crystal, space group, case, theory, remark, emission FWHM at 300 K for electron capture in charge state -1 [eV]
Ca2Sb2O7, "Imma, No. 74", "calcium vacancy (V_Ca), 4c lattice site at (0.25, 0.25, 0.25) in reduced coordinates", r²SCAN with HSE06 band edges, -, 0.71
gamma-Sr2GeSe4, -, "strontium vacancy (V_Sr), 4b site (0.25, 0.19, 0.45)", r²SCAN+rVV10 with HSE06 band edges, further charges may be stable, 0.41